Calculated properties

## thermal ALD of CuAl on Al/Cu-terminated η2-CuAl(001) (axes b < c < a) from [Cu(iPr-amd)]2, then Al(N(CH3)2)3, then H2, doses: 10 Pa for 2 s then 100 Pa for 10 s then 100 Pa for 10 s, with 5 s purges, iPr-amd: N,N'-diisopropylacetamidinate
a mean-field microkinetic model on optB88-vdW//rev-vdW-DF2 (worse than guessing on published processes) results
remark: this model missed its lab check; growth from the precursor alone may be false; the precursor already loosens a ligand as it lands; the model has no sink for the precursor's carbon, so any that stays limits growth; no growth of CuAl; that may be false, as this functional puts deposition too far uphill; the co-reactant alone keeps depositing its own metal; not yet steady; a gap in growth may be false, as a full layer can jam in the model
net GPC (Al, 100 °C): 0.0085 atoms/nm²
net GPC (Cu, 100 °C): 0.079 atoms/nm²

## Ni(iPr-DAD)2/AlH(CH3)2 thermal ALD of Ni2Al3 on Al-terminated Ni2Al3(10-11), doses: 10 Pa for 2 s then 100 Pa for 10 s, with 5 s purges, iPr-dad: 1,4-diisopropyl-1,4-diazabutadiene
a mean-field microkinetic model on optB88-vdW//rev-vdW-DF2 (worse than guessing on published processes) results
remark: this model missed its lab check; the precursor already loosens a ligand as it lands; the model has no sink for the precursor's carbon, so any that stays limits growth; the cycles deposit an excess of the co-reactant's metal, with solid C favoured; the co-reactant alone keeps depositing its own metal
net GPC (Al, 400 °C): 120000 atoms/nm²
net GPC (Ni, 400 °C): 0.00 atoms/nm²